Computed values

DFT (r2SCAN) run on O7ReSm3 (#38) finished: mean field temperature without 4f moments = 221 K, Curie Weiss temperature without 4f moments = -202 K
DFT (r2SCAN) run on BeCrDy3S7 (#173) finished: mean field temperature without 4f moments = 201 K, Curie Weiss temperature without 4f moments = -174 K
DFT (r2SCAN) run on Dy3FeGaSe7 (P63) finished: mean field temperature without 4f moments = 227 K, Curie Weiss temperature without 4f moments = -235 K